Calculated properties

## cubic ordered PbSe0.75S0.25 (space group Pm-3m, #221)
B3PW91 results
remark: doubtful: it includes the strain energy of another functional's geometry
mixing enthalpy with respect to Fm-3m PbSe and Fm-3m PbS: 10.21 meV per atom